First-principles data

crystal	functional	d(ad–W), shortest, most stable site [Å]	z_ad − z_top(clean) at the lowest-energy site [Å]	q_Bader at the most stable adsorption site [e]	adatom local spin magnetic moment, magnitude, by Hirshfeld analysis at the energetically most favourable site [μ_B]
single Mg atom adsorbed on W(211)	DFT (PBEsol)	2.80	1.54	1.18	0.00